DFT results

* Pt2IBr2Cl3 (Cc): GGA-PBEsol energy of mixing from PtI2Br and PtBrCl2 in the C2/c structure 4.856 meV/atom